Within r²SCAN ΔSCF on r²SCAN+rVV10 geometries, a C atom (in a molecule with no bond to the surface; bonded to 3 H and C) of intact adsorbed EtCOOH on α-cristobalite SiO$_2$(101) slab terminated by 2.4 Me3SiO and 2.4 OH groups per nm² of surface (coverage 0.61 per nm²) (remark: not checked against measurements; one of several forms of this termination; at best metastable, as a reacted form is lower) is found to have a core-level C 1s binding-energy shift (relative to C bonded to 3 H and C in gaseous EtCOOH) of -0.92 eV, an initial-state part of the C 1s shift (relative to C bonded to 3 H and C in gaseous EtCOOH) of -0.03 eV and a final-state (screening) part of the C 1s shift (relative to C bonded to 3 H and C in gaseous EtCOOH) of -0.89 eV.
A C atom (bonded to H, 2 C and Co; one of 5 alike) of intact adsorbed CoCp(CO)2 on fluorinated monoclinic HfO2(-111), with 18.3 F per nm² (coverage 0.76 per nm²) was studied in HSE06 ΔSCF on r²SCAN+rVV10 geometries (remark: not checked against measurements; the surface is metastable, as it has a lower form; a bond of the surface opens), where its core-level C 1s binding-energy shift (relative to C bonded to H, 2 C and Co in gaseous CoCp(CO)2) equals -0.01 eV.